Simulation summary

compound, case, method, remark, result
gaseous ZnMe(NCO), name: (isocyanato)(methyl)zinc, CCSD(T)//ωB97X-D3(BJ), not checked against measurements, vertical ionization energy 10.50 eV; adiabatic ionization energy 10.29 eV; adiabatic electron affinity 0.22 eV; anion vertical detachment energy 1.35 eV
gaseous NiCp, name: (cyclopentadienyl)nickel, CCSD(T)//ωB97X-D3(BJ), -, vertical ionization energy 6.89 eV; adiabatic ionization energy 6.93 eV